| formula | space group | case | functional | remark | result |
|---|---|---|---|---|---|
| MgAl2Se4 | No. 111 | - | HSEsol | - | computed band gap 2.96 eV |
| Ag2SnAsS4 | No. 1 | - | DFT-r2SCAN | - | computed band gap 0.00 eV |
| ZnCdAs4 | F222 | 1 + 1 superlattice | DFT-PBEsol | doubtful | static permittivity 23.0 |
| Ti2Fe3Pt3 | No. 47 | - | MACE-MPA-0 (machine-learned potential) | - | energy of formation -0.56 eV per atom |